Simulation summary

Crystal; Symmetry; Case; Functional; Remark; Result
wurtzite GaN; P63mc; Pb on Ga's site, charge -1, no free-carrier scattering, 1e20 defects/cm³, averaged over directions; HSE06 (partly with r²SCAN force constants) + T-matrix and Boltzmann transport; the same calculation in r2SCAN missed its lab check on dopants that give free carriers; lattice thermal conductivity κL at 300 K in the mass-only approximation for defect scattering 107 W/m·K
beta-gallium oxide; C2/m, No. 12; Si in an interstitial position, charge state +4, free-carrier scattering neglected, directionally averaged; HSE06 (partly with r²SCAN force constants) + T-matrix and Boltzmann transport; "the same calculation in r2SCAN missed its lab check on dopants that give free carriers; the defect's scattering is probably a little low; rough, as a distortion around the defect is nearly unstable"; "phononic thermal conductivity at 300 K with 1 × 10¹⁷ defects per cubic centimeter 16.2 W/m·K; phononic thermal conductivity at 300 K with 1 × 10¹⁸ defects per cubic centimeter 15.8 W/m·K; lattice thermal conductivity at 300 K for a defect concentration of 1 × 10¹⁹ cm⁻³ 13.9 W/m·K; lattice thermal conductivity at 300 K for a defect concentration of 1 × 10²⁰ cm⁻³ 8.31 W/m·K; kL (300 K, defect conc. 1e21 cm⁻³) 3.43 W/m·K"